reaction Rh(MeCp)(chd)* + O* → Rh(chd)* + cyclo[C(CH3)(O)CHCHCHCH]* on Rh(100), chd: 1,3-cyclohexadiene; harmonic transition-state theory on r2SCAN+rVV10//rev-vdW-DF2 (remark: the same calculation in rev-vdW-DF2 missed its lab check on barriers; the path may rise further; only an estimate, as no saddle converged); log₁₀(k_−1/s⁻¹), reverse step, per site with θ = 1 for each reacting adsorbate, T = 300 °C: -10.8
CH₃CHI on Ru(0001) with 0.6 p-cymene nm⁻² preadsorbed, 1.59 nm² cell, cymene: p-cymene; r2SCAN+rVV10//rev-vdW-DF2 (remark: the same calculation in rev-vdW-DF2 missed its lab check on clean surfaces); ΔEf (vs. CH₄(g), HI(g), H₂(g)): 2.04 eV
single platinum adatom at an A-type step, with its square microfacet, on Zn(0001); r2SCAN+rVV10 (remark: this method missed its lab check on metal adatoms; one such structure, met by chance); adsorption energy from the free atom, once it has entered or rearranged the surface: -6.762 eV
OZn, vanadium incorporated on the Zn sublattice, lowest-energy configuration for each charge state; HSE06 (remark: not checked against measurements); (+3/+2) charge transition level above the VBM at -1.5% hydrostatic volume change: 0.615 eV; (+3/+2) charge transition level above the VBM at +1.5% hydrostatic volume change: 0.851 eV; (+3/+2) charge transition level above the VBM at -2% biaxial strain in the (001) plane: 0.551 eV; (+3/+2) charge transition level above the VBM at +2% biaxial strain in the (001) plane: 0.945 eV; CTL (+3/+2) from the valence band edge at -1% strain, [100] uniaxial loading, most favourable orientation: 0.684 eV; CTL (+3/+2) from the valence band edge at +1% strain, [100] uniaxial loading, most favourable orientation: 0.739 eV
ZnSnO₃ (amorphous), reaction Zn-O + H2O → Zn-OH + H-O of one molecule with one Zn-O bond, one Zn–O bond (2.01 Å, chosen for a low saddle-point energy), Zn under attack 4-fold coordinated by O, leaving O shared by 2 Sn and 1 Zn at 98° and 132° to the bond; PBE0-D3(BJ) on r2SCAN+rVV10 geometries (remark: barely checked against measurements; a learned potential made the glass; other bonds change too; probably about 0.2 eV too low, to judge by coupled cluster on molecules; the search is unsure in glasses with a metal); E_act with respect to the molecule's most favorable state next to the bond: 0.48 eV
bilayer of H-MoSTe (S-Mo-Te from the bottom) on H-MoSTe (Te-Mo-S from the bottom) in AbA BcB stacking, stacking notation starts at the bottom, capitals mark anions; rev-vdW-DF2 (remark: not checked against measurements; sensitive to the choice of valence shells); vertical distance between the nearest atomic planes of adjacent layers: 2.913 angstrom
α-cristobalite SiO2(101) with 4.9 single silanols per nm², band of the rock of CH3 bonded to C (the highest in wavenumber of 3 such; one mode per cell) at the reacting site after the step O-HfCl3* + iPrOH → O-HfCl2(OiPr)* + HCl (earlier: HfCl4 binds at O-H and loses Cl as HCl), 1.6 nm² cell; PBEsol (remark: such values missed their lab check in r2SCAN+rVV10; another conformer than in r2SCAN+rVV10; the product may have lower forms); vibrational frequency in the harmonic approximation: 1133 cm⁻¹
3C-SiC (F-43m) at a substitutional Pb doping level of 7.6×10²⁰/cm³ (1.56% of C sites), periodically doped with neutral impurities, r2SCAN cell parameters from before doping, excluding SOC; HSE06 on r2SCAN geometries (remark: not checked against measurements); dopant-induced shift of the lowest CBM sublevel: -0.225 eV; spectral weight of the lowest sublevel of the split CBM: 32 %; energy shift on doping of the second-lowest component of the split conduction band minimum: 0.062 eV; spectral weight of the second-lowest level formed by splitting of the conduction band edge Ec: 65 %
shorted capacitor of wurtzite Al0.67Sc0.33N (0001) on Pt(111) and under Zr-ended ZrN(111), 8 cation planes thick, ordered alloy with zigzag chains of the rarer cation, fcc Pt and rock-salt ZrN strained to fit the film, abrupt single-domain model, polarized toward the top interface, at the interface that the polarization points away from; r2SCAN+rVV10 (remark: not checked against measurements); interface distance d from the film's terminal cations to the electrode's first atomic layer: 2.55 angstrom; buckling of the interfacial electrode plane: 0.41 angstrom; area-normalized Bader charge of the adjacent half-electrode: 0.42 e/nm²; ⟨q_Bader⟩ of the film's outermost N atoms: -1.85 e; maximum vertical offset Δz of the film's N from its outermost cations (positive toward the electrode): 0.47 angstrom
Zn2SnO4 (P4122) with Zr on 12.5% of the Zn sites (3.1×10²¹ cm⁻³), periodic array of neutral dopants, site beside 4 O, at the undoped r2SCAN lattice, site symmetry 1, no spin-orbit coupling; r²SCAN (remark: not checked against measurements); computed EC − EV of the undoped host: 2.006 eV
CuAu-I ordered In₀.₅Ga₀.₅As, Sc_Ga, atomically ordered alloy, global-minimum geometry for each charge state q; r²SCAN (remark: not checked against measurements); relaxation volume ΔV_rel of the 0 charge state: 11.4 Å^3; biaxial strain coefficient of the formation energy, (001) plane, tensile strain positive, charge state q = 0: -73 meV/%; dE_f/dε for uniaxial stress along tetragonal [100], tension positive, charge state 0: -36 meV/%
F-covered HfN(100) at a coverage of 9.8 F atoms/nm², starting from the clean surface, removal of one surface atom as NF3(g), lateral cell area of 0.81 nm²; r2SCAN+rVV10 (remark: not checked against measurements; a rebuilt layer, which a real surface needn't reach; an upper bound; r2SCAN+rVV10's magnetism here may be an artefact); energy required for removal at the least strongly held site found, any ligands being taken from the surface: 18.05 eV
polar orthorhombic HfO₂ in Pca2₁, C_O–Mg_Hf complex, charge +1, spin 1/2, on the O site with 3 Hf at a mean 2.10 Å, about C1 symmetry, nucleus: Hf with 6 O at 2.10 to 2.26 Å and 1 C at 2.26 Å, 2.26 Å from the atom with the most spin; HSE06 (remark: the electron may be partly the host's own; the isotropic part lacks core polarization); ¹⁷⁷Hf HFC principal value Aii (lowest in magnitude): 0.13 MHz; principal component of A(¹⁷⁷Hf) with the second-largest magnitude: -13.2 MHz; largest-magnitude principal value of the ¹⁷⁷Hf hyperfine tensor: -14.0 MHz
amorphous In-Ga-Zn-O (In:Ga:Zn = 1:4:1), Ga atom (neighbours O at 1.95, 1.97, 2.02, 2.04 and 2.10 Å; H at 1.66 Å; nearest metal Zn at 2.74 Å; 1.66 Å from the defect) at interstitial H (charge -1; as H on metal; nearest metals Ga at 1.7 Å, Zn at 1.8 Å, Ga at 2.8 Å, Ga at 3.0 Å and Ga at 3.1 Å); HSE06 on r2SCAN geometries (remark: such values missed their lab check; a learned potential made the glass; usually not the lowest form at this charge); ⁷¹Ga C_Q: -16.6 MHz; EFG tensor asymmetry: 0.54
amorphous In-Ga oxide (In:Ga = 2:1), O atom (neighbours Ga at 1.84 Å (which has 4 O), In at 2.18 Å (6 O), In at 2.20 Å (5 O); 2.19 Å from the defect) at an O vacancy (charge +2; the missing O was bonded to 2 In and 1 Ga; nearest metals In at 2.0 Å, In at 2.1 Å, Ga at 2.4 Å, In at 2.9 Å and Ga at 3.4 Å), 1 eV broadening, energy scale calibrated to ZnO's measured peak; r2SCAN with half a core hole (remark: not checked against measurements; a learned potential made the glass; includes a lasting rearrangement of the glass); O K-edge XANES peak height (absolute cross section, peak 1 of 2): 1.08 Mb; O K-edge absorption cross section at the 2nd of 2 peaks: 0.98 Mb
hexagonal wurtzite Al₀.₆₇Sc₀.₃₃N(0001) slab between the Ti-terminated (111) surfaces of two TiN electrodes shorted together, N = 8 cation planes, zigzag-chain ordered alloy, rock-salt TiN electrodes strained to the film, abrupt, single domain, W monolayer in place of the first-plane electrode metal at the top interface, polarization pointing toward the bottom interface; r2SCAN+rVV10 (remark: not checked against measurements; the electrode is strained by up to 5.6%; an electrode reconstructed); out-of-plane electric field Ez inside the film (negative if antiparallel to P): 5.6 MV/cm